formula	symmetry	theory	cell volume per atom [Å3/atom]
Ir2InO6	P-31m	SevenNet-l3i5 (machine-learned potential)	12.1